{"compound": "GaAlN2", "space_group": "P3m1, #156", "system": "under biaxial strain of -2% in the (0001) plane", "method": "DFT-PBEsol", "remark": "without LO-TO splitting", "highest optical phonon frequency at Γ [cm^-1]": 718}
{"compound": "SnSiS2Se2", "space_group": "P2/m, #10", "method": "DFT (LDA)", "remark": "doubtful: it includes the strain energy of another functional's geometry", "E_form [eV atom⁻¹]": -0.44}
{"compound": "Al4PAs3", "space_group": "P-43m, #215", "system": "+1% strain applied along the [001] axis", "method": "DFT-PBEsol", "remark": "without LO-TO splitting", "highest optical phonon frequency at Γ [cm^-1]": 394}
{"compound": "Na2YTe2F", "space_group": "Cmmm, #65", "method": "PW91", "me* [m_e]": 0.36}